{"compound": "W at the Σ13 (431)[1̄11] STGB in fcc Cu", "system": "solute coverage of one atom per 0.98 nm²", "method": "DFT-r2SCAN", "remark": "only its sign was checked against measurements", "Rice-Wang change in the work of separation per solute atom (negative if embrittling) (solute left where the cleavage finds it) [eV]": 0.99, "change in the work of separation per area (solute left where the cleavage finds it) [J/m²]": 0.16}